Simulation summary

According to HSE06 hybrid DFT, Zn5MgSeTe5 (P3m1, trigonal) (remark: doubtful: it includes the strain energy of another functional's geometry) has a ΔH_f of -0.7 eV/atom.
At the r2SCAN meta-GGA level, SnCr2Ag2S6 (C2, monoclinic) shows a ΔH_f of -0.7 eV/atom.
According to TM, Mo2TiSiN2 (P4mm, tetragonal) has a ΔH_f of -0.3 eV/atom.
At the HSE06 hybrid DFT level, VMnSe3 (P2_1/m, monoclinic) (remark: doubtful: it includes the strain energy of another functional's geometry) shows a ΔH_f of -0.9 eV/atom.
At the HSE06 hybrid DFT level, SnAu2Sb (Pmc2_1, orthorhombic) (remark: doubtful: it includes the strain energy of another functional's geometry) shows a ΔH_f of 0.0 eV/atom.
At the DFT-LDA level, PbBa3S4 (P4/mmm, tetragonal) (remark: doubtful: it includes the strain energy of another functional's geometry) shows a ΔH_f of -1.8 eV/atom.
At the DFT (PBEsol) level, ZnCu2SiSSe3 (Cm, monoclinic) (Cm order with 50% unlike pairs) shows a ΔH_f of -0.4 eV/atom.
According to revTPSS, anatase TiO2 (I41/amd) (remark: doubtful: it includes the strain energy of another functional's geometry) has a ΔH_f of -3.0 eV/atom. Measurements on TiO2 (I41/amd) find a formation enthalpy of -933.03 kJ/mol (anatase, 298 K).
At the DFT (PBEsol) level, VPt2Ge (I4/mmm) (remark: not the ground state) shows a ΔH_f of -0.4 eV/atom.
According to DFT (PBEsol), MnSnPb (Ima2) has a ΔH_f of 0.1 eV/atom.
According to r2SCAN meta-GGA, PtZnRh6 (Cmmm, orthorhombic) has a ΔH_f of -0.1 eV/atom.
At the mBEEF level, Ir3ZrGe2Si2 (Pm, monoclinic) (remark: doubtful: it includes the strain energy of another functional's geometry) shows a ΔH_f of -0.4 eV/atom.
According to r2SCAN-L, Ta3Hf2As4 (Cm, monoclinic) (remark: doubtful: it includes the strain energy of another functional's geometry) has a ΔH_f of -0.6 eV/atom.
At the SevenNet-0 (machine-learned potential) level, Ni5PtFe4 (C2/m, monoclinic) shows a ΔH_f of 0.0 eV/atom.
At the DFT (PBEsol) level, ordered Co2Si0.5Ge0.5 (Pmn2_1, orthorhombic) shows a ΔH_f of -0.4 eV/atom.
According to mBEEF, Zn3CuSe4 (P-43m) has a ΔH_f of -0.5 eV/atom.
According to DFT-LDA, molybdenum trioxide (MoO3) (Cmcm, orthorhombic) has a ΔH_f of -2.1 eV/atom. Measurements on MoO3 (molybdite, Pnma) find a formation enthalpy of -1.931 eV/atom (298 K).
According to DFT (PBEsol), InRuMg2 (P6_3/mmc, hexagonal) has a ΔH_f of 0.0 eV/atom.
At the r2SCAN meta-GGA level, TiZnCu2S2Se2 (Aem2, orthorhombic) shows a ΔH_f of -0.7 eV/atom.
At the DFT (PBEsol) level, GaZr2Se4 (P2/m, monoclinic) shows a ΔH_f of -1.1 eV/atom.
At the MACE-MPA-0 (machine-learned potential) level, AgCSe3 (R-3c) (remark: doubtful: it relaxed to a cell whose proportions differ from the given one's by over 8%) shows a ΔH_f of 0.3 eV/atom.
According to DFT (PBEsol), Ni4BSi (P4/mmm, tetragonal) has a ΔH_f of -0.3 eV/atom.
According to HSE06 hybrid DFT, Ta2LaGe2 (I4/mmm, tetragonal) (remark: doubtful: it includes the strain energy of another functional's geometry) has a ΔH_f of -0.6 eV/atom.
According to DFT (PBEsol), W17O47 (P2/m) has a ΔH_f of -2.2 eV/atom.